Simulation summary

| Formula | Symmetry | Theory | Result |
|---|---|---|---|
| Ga6Pt4Sr | P-6m2 | r²SCAN | avg. Bader vol. (Sr) 17.6 Å^3; avg. Bader vol. (Pt) 22.7 Å^3; avg. Bader vol. (Ga) 13.8 Å^3 |
| Cu2LuCeO2Te2 | P4mm | r²SCAN | avg. Bader vol. (Ce) 18.7 Å^3; avg. Bader vol. (Lu) 13.9 Å^3; avg. Bader vol. (Cu) 14.2 Å^3; avg. Bader vol. (O) 12.9 Å^3; avg. Bader vol. (Te) 32.4 Å^3 |
| Ga3RhHf2 | Cm | r²SCAN | avg. Bader vol. (Hf) 14.8 Å^3; avg. Bader vol. (Rh) 20.9 Å^3; avg. Bader vol. (Ga) 16.9 Å^3 |
| In2PdBaSi | I4mm | r²SCAN | avg. Bader vol. (Ba) 26.1 Å^3; avg. Bader vol. (Pd) 24.5 Å^3; avg. Bader vol. (In) 23.4 Å^3; avg. Bader vol. (Si) 24.7 Å^3 |
| C3H4N6O | P2_1/c | r²SCAN+rVV10 | avg. Bader vol. (C) 7.0 Å^3; avg. Bader vol. (H) 6.0 Å^3; avg. Bader vol. (O) 15.5 Å^3; avg. Bader vol. (N) 12.0 Å^3 |
| GdCsS4 | P4/nbm | r²SCAN+rVV10 | avg. Bader vol. (Cs) 36.9 Å^3; avg. Bader vol. (Gd) 16.2 Å^3; avg. Bader vol. (S) 25.0 Å^3 |
| Sb4SiTe7 | P-3m1 | r²SCAN+rVV10 | avg. Bader vol. (Sb) 25.7 Å^3; avg. Bader vol. (Si) 18.9 Å^3; avg. Bader vol. (Te) 36.2 Å^3 |
| potassium Kurrol's salt (KPO3) | P2_1/c | r²SCAN | avg. Bader vol. (K) 20.2 Å^3; avg. Bader vol. (P) 3.0 Å^3; avg. Bader vol. (O) 17.9 Å^3 |
| TiSn7O16 | Immm | r²SCAN | avg. Bader vol. (Ti) 7.0 Å^3; avg. Bader vol. (Sn) 9.9 Å^3; avg. Bader vol. (O) 13.1 Å^3 |
| Au3GaSn | C2/m | r²SCAN | avg. Bader vol. (Au) 22.5 Å^3; avg. Bader vol. (Ga) 13.5 Å^3; avg. Bader vol. (Sn) 19.8 Å^3 |
| La2Rh3PdIn2 | P3m1 | r²SCAN | avg. Bader vol. (La) 21.4 Å^3; avg. Bader vol. (Rh) 21.7 Å^3; avg. Bader vol. (Pd) 21.5 Å^3; avg. Bader vol. (In) 20.4 Å^3 |
| Ga2BaTe4 | P4/nbm | r²SCAN+rVV10 | avg. Bader vol. (Ba) 29.0 Å^3; avg. Bader vol. (Ga) 16.9 Å^3; avg. Bader vol. (Te) 44.0 Å^3 |